HSE06 hybrid DFT run on AgPS (space group Pnma) finished: computed band gap = 0.87 eV
r2SCAN meta-GGA run on Cd4ErSr (space group P6/mmm) finished: heat of formation = -0.38 eV atom⁻¹
r2SCAN+rVV10, without spin-orbit coupling, over all directions run on Ag2CdGeS4 (space group Pmn21) finished: average electron effective mass = 0.18 m0
r2SCAN meta-GGA run on alpha-Na2O3Pt (space group C2/c), (13-3) facet finished: surface energy per unit area = 1.15 J m-2
r2SCAN meta-GGA run on BiInTi6 (space group Pm-3), (100) facet finished: surface energy per unit area = 1.54 J m-2
r2SCAN meta-GGA run on As3SiTh4 (space group P2/c) finished: bulk resistivity at room temperature = 22.2 μΩ-cm
r2SCAN meta-GGA run on BaIn6Pd (space group P4/mmm), (001) facet finished: work function Φ = 3.02 eV
perturbation theory (r2SCAN) run on Be2CuGaTe4 (space group I-4), temperature: 600, bands: hse06, carriers: holes, doping: 19 finished: ε_∞ used in AMSET = 8.6